Simulation summary

- LuInO3 [P63cm], (11-20) surface: r2SCAN meta-GGA ionization energy 5.95 eV
- CrReOF5·4H2O [P21], (101)-oriented surface: r2SCAN+U+rVV10 ionization energy 5.06 eV
- Rh2O3(II)-type Al2O3, (100)-oriented surface: r2SCAN meta-GGA ionization energy 6.34 eV
- cubic SrCl2, (111)-oriented surface: r2SCAN meta-GGA ionization energy 7.57 eV